1. the gas-phase ion-pair formation e⁻ + MnOBr → MnBr⁺ + O⁻ + e⁻: CCSD(T)//ωB97X-D3(BJ) (remark: not checked against measurements) thermochemical onset at 0 K 10.35 eV
2. ion-pair production in the gas phase (e + InF(OH) → InF⁺ + OH⁻ + e): CCSD(T)//ωB97X-D3(BJ) (remark: not checked against measurements) thermochemical onset at 0 K 9.76 eV
3. gas-phase DEA reaction SeHBr + e⁻ → SeBr⁻ + H: CCSD(T)//ωB97X-D3(BJ) (remark: not checked against measurements) thermochemical onset at 0 K 0.53 eV
4. the gas-phase dissociative ionization e⁻ + InMeF2 → InMeF⁺ + F + 2 e⁻: r2SCAN-D4//ωB97X-D3(BJ) (remark: not checked against measurements) thermochemical onset at 0 K 11.96 eV
5. the gas-phase dissociative ionization e⁻ + Mo(O)H2 → MoH2⁺ (rearranged) + O + 2 e⁻: PBE0-D3(BJ)//ωB97X-D3(BJ) (remark: not checked against measurements) thermochemical onset at 0 K 13.28 eV
6. gas-phase DEA pathway of ReO(OH) with ReO⁻ as the ionic fragment and OH as the neutral fragment: B2GP-PLYP-D3(BJ)//ωB97X-D3(BJ) (remark: not checked against measurements) thermochemical onset at 0 K 3.60 eV
7. gas-phase dissociative ionization e⁻ + RhCp(CO)(PH3) → RhCp(PH3)⁺ + CO + 2 e⁻: PBE0-D3(BJ)//ωB97X-D3(BJ) (remark: not checked against measurements) thermochemical onset at 0 K 8.60 eV
8. the gas-phase ion-pair formation e⁻ + BH2(SiMe3) → BH(SiMe3)⁺ + H⁻ + e⁻: ωB97M-V//ωB97X-D3(BJ) (remark: not checked against measurements) thermochemical onset at 0 K 10.33 eV
9. gas-phase dissociative electron attachment e⁻ + ZrCp → Zr⁻ + Cp: r2SCAN-D4//ωB97X-D3(BJ) (remark: not checked against measurements; a ground state's spin is unsure; an atom's spin-orbit lowering may be too small) thermochemical onset at 0 K 3.62 eV
10. gas-phase dipolar dissociation e⁻ + RuI2(CO) → RuI2⁻ + CO⁺ + e⁻: r2SCAN-D4//ωB97X-D3(BJ) (remark: not checked against measurements) thermochemical onset at 0 K 13.07 eV
11. the gas-phase dissociative ionization e⁻ + Zn(SH)2 → Zn(SH) + SH⁺ + 2 e⁻: r2SCAN-D4//ωB97X-D3(BJ) (remark: not checked against measurements) thermochemical onset at 0 K 13.89 eV
12. the gas-phase dissociative ionization e⁻ + MoOCl(OiPr) → MoCl(OiPr) + O⁺ + 2 e⁻: ωB97M-V//ωB97X-D3(BJ) (remark: not checked against measurements) thermochemical onset at 0 K 20.42 eV